Q: What does DFT-r2SCAN give for a Ga atom (neighbours O at 1.86, 1.92 and 1.93 Å; nearest metal Zn at 2.87 Å; 1.84 Å from the defect) with the most spin in its sphere at an O vacancy holding one H (charge 0; as H on metal; the missing O was bonded to 2 Ga and 2 Zn; nearest metals Ga at 1.8 Å, Ga at 1.8 Å, Zn at 2.3 Å, Zn at 2.3 Å and Zn at 3.5 Å) in gallium zinc oxide (amorphous, 1 Ga per 1 Zn) (remark: not checked against measurements; a learned potential made the glass; this method's Ga and In couplings were 30 to 70% too small in two measured radicals; the isotropic part lacks core polarization; this form is never the stable one in HSE06)?
A: The a_iso for ⁶⁹Ga is 2957 MHz, the ⁶⁹Ga principal hyperfine coupling (smallest in magnitude) is 2891 MHz, the principal ⁶⁹Ga hyperfine coupling constant of intermediate magnitude is 2894 MHz and the largest-magnitude principal component of the gallium-69 hyperfine interaction is 3085 MHz.

Q: What does HSE06 on r²SCAN geometries give for a Ga atom (neighbours O at 1.82, 1.83 and 1.86 Å; nearest metal Zn at 3.18 Å; 1.84 Å from the defect) at an O vacancy (charge +1; the missing O was bonded to 2 Ga and 1 Zn; nearest metals Ga at 1.8 Å, Ga at 2.0 Å, Zn at 2.5 Å, Zn at 3.1 Å and In at 3.3 Å) in amorphous InGaZnO₄ quenched at 270 K/ps (remark: not checked against measurements; a learned potential made the glass; this method's Ga and In couplings were 30 to 70% too small in two measured radicals; the isotropic part lacks core polarization; this form is never the stable one in HSE06)?
A: The a_iso for ⁶⁹Ga is 816 MHz, the ⁶⁹Ga principal hyperfine coupling (smallest in magnitude) is 772 MHz, the principal ⁶⁹Ga hyperfine coupling constant of intermediate magnitude is 773 MHz and the largest-magnitude principal component of the gallium-69 hyperfine interaction is 903 MHz.

Q: What does HSE06 on r²SCAN geometries give for a Ga atom (neighbours O at 1.92, 1.94, 1.96, 2.01 and 2.02 Å; nearest metal Ga at 3.00 Å; 3.81 Å from the defect) at an O vacancy (charge +1; the missing O was bonded to 2 Ga and 1 Zn; nearest metals Ga at 1.6 Å, Ga at 1.7 Å, Zn at 2.2 Å, Ga at 2.9 Å and Ga at 3.2 Å) in gallium zinc oxide (amorphous, 5 Ga per 1 Zn) (remark: not checked against measurements; a learned potential made the glass; this method's Ga and In couplings were 30 to 70% too small in two measured radicals; the isotropic part lacks core polarization; this form is never the stable one in HSE06)?
A: The a_iso for ⁶⁹Ga is 62.7 MHz, the ⁶⁹Ga principal hyperfine coupling (smallest in magnitude) is 59.7 MHz, the principal ⁶⁹Ga hyperfine coupling constant of intermediate magnitude is 60.5 MHz and the largest-magnitude principal component of the gallium-69 hyperfine interaction is 67.9 MHz.

Q: What does LAK on r²SCAN geometries give for a Ga atom (neighbours O at 1.90, 1.90, 1.90 and 1.99 Å; nearest metal Zn at 2.85 Å; 1.7 Å from the defect) with the most spin in its sphere at an O vacancy (charge +1; the missing O was bonded to 2 Ga and 1 Zn; nearest metals Zn at 1.6 Å, Ga at 1.7 Å, Ga at 3.1 Å, Ga at 3.3 Å and Ga at 3.3 Å) in gallium zinc oxide (amorphous, 2 Ga per 1 Zn) (remark: not checked against measurements; a learned potential made the glass; the isotropic part lacks core polarization; this form is never the stable one in HSE06)?
A: The a_iso for ⁶⁹Ga is 1303 MHz, the ⁶⁹Ga principal hyperfine coupling (smallest in magnitude) is 1249 MHz, the principal ⁶⁹Ga hyperfine coupling constant of intermediate magnitude is 1250 MHz and the largest-magnitude principal component of the gallium-69 hyperfine interaction is 1408 MHz.

Q: What does LAK on r²SCAN geometries give for a Ga atom (neighbours O at 1.88, 1.89 and 1.93 Å; nearest metal Zn at 2.98 Å; 1.85 Å from the defect) with the most spin in its sphere at an O vacancy (charge +1; the missing O was bonded to 1 In and 3 Ga; nearest metals Ga at 1.8 Å, Ga at 2.1 Å, Ga at 2.5 Å, In at 2.5 Å and Ga at 3.2 Å) in amorphous In-Ga-Zn oxide (In:Ga:Zn = 1:4:1) (remark: not checked against measurements; a learned potential made the glass; the isotropic part lacks core polarization; this form is never the stable one in HSE06)?
A: The a_iso for ⁶⁹Ga is 3574 MHz, the ⁶⁹Ga principal hyperfine coupling (smallest in magnitude) is 3489 MHz, the principal ⁶⁹Ga hyperfine coupling constant of intermediate magnitude is 3492 MHz and the largest-magnitude principal component of the gallium-69 hyperfine interaction is 3741 MHz.

Task: estimate the LAK on r²SCAN geometries result for a Ga atom (neighbours O at 1.83 and 1.91 Å; H at 1.56 Å; nearest metal Ga at 2.70 Å; 1.12 Å from the defect) at an O vacancy holding one H (charge 0; as H on metal; the missing O was bonded to 3 Ga; nearest metals Ga at 1.1 Å, Ga at 1.8 Å, Ga at 3.0 Å, Ga at 3.5 Å and Ga at 3.7 Å) in amorphous Ga₂O₃ (remark: not checked against measurements; a learned potential made the glass; the isotropic part lacks core polarization; this form is never the stable one in HSE06).
Answer: a_iso for ⁶⁹Ga 33.0 MHz, ⁶⁹Ga principal hyperfine coupling (smallest in magnitude) -43.0 MHz, principal ⁶⁹Ga hyperfine coupling constant of intermediate magnitude -47.0 MHz and largest-magnitude principal component of the gallium-69 hyperfine interaction 190 MHz

Q: What does DFT-r2SCAN give for a Ga atom (neighbours O at 1.85, 1.88, 1.88 and 1.94 Å; nearest metal Ga at 2.89 Å; 2.43 Å from the defect) at interstitial H (charge 0; as H on metal; nearest metals Zn at 1.8 Å, Ga at 2.4 Å, Ga at 2.6 Å, Ga at 3.1 Å and Ga at 3.3 Å) in amorphous oxide with a metal composition of In:Ga:Zn = 1:3:2 (remark: a learned potential made the glass; this method's Ga and In couplings were 30 to 70% too small in two measured radicals; the isotropic part lacks core polarization; this form is never the stable one in HSE06)?
A: The a_iso for ⁶⁹Ga is -39.9 MHz, the ⁶⁹Ga principal hyperfine coupling (smallest in magnitude) is -36.3 MHz, the principal ⁶⁹Ga hyperfine coupling constant of intermediate magnitude is -41.4 MHz and the largest-magnitude principal component of the gallium-69 hyperfine interaction is -41.9 MHz.